First-principles data

GaAl₄As₃Bi₂ (R3m) by r2SCAN meta-GGA → lowest optical phonon frequency at Γ (imaginary shown as negative) 29.55 cm-1, average κ_L at 300 K 18.38 W m⁻¹ K⁻¹, lattice contribution to the thermal conductivity normal to the c axis at 300 K 23.36 W m⁻¹ K⁻¹, directionally averaged lattice thermal conductivity at 300 K without isotope scattering 18.42 W m⁻¹ K⁻¹
RhAuAg₄ (Pmmm) by r2SCAN meta-GGA → near-Fermi-level density of states (DOS, window half-width ≈ 0.2 eV) 0.449 states/eV per atom, spin polarization near E_F -31.90 %, Voigt–Reuss–Hill shear modulus 37.02 GPa, E_Hill 101.2 GPa, maximum site-projected spin moment 0.806 Bohr magnetons, Voigt-Reuss-Hill Poisson ratio ν_VRH 0.367
GaAl₄AsSb₄ (R3m) by HSE06 hybrid DFT → mean atomic volume 28.1 Å3/atom
NOF (P2₁2₁2₁), at a pressure of 4.5 GPa by rVV10 (remark: doubtful: the cells may differ in a second way, such as a distortion that only some of them made, so their differences needn't come from the stated change) → mean NN distance 1.400 Å, minimum distance from F to its nearest neighbors 1.989 Å, maximum first-shell F–neighbour separation r_max 1.989 Å
CoMnO₃ (R3), keeping the CoNbO₃ lattice by SOGGA → maximum site-projected spin moment 2.959 Bohr magnetons
ZnAlBS4 (I-4) by DFT-LDA → formation energy per atom -0.92 eV per atom
Sn₅S₂Se₂Te (R3m) by DFT (PBEsol) → Voigt–Reuss–Hill shear modulus 31.57 GPa, E_Hill 79.60 GPa, C11 96.85 GPa, C12 29.18 GPa, C13 42.66 GPa, C33 77.04 GPa
TaMo₇ (P4/mmm) by HSE06 hybrid DFT → formation energy per atom -0.07 eV per atom